DFT results

Calculations on Al3LiP2Te2 [P-4m2] with r2SCAN+rVV10 yield a formation energy from the elements of -0.73 eV atom⁻¹.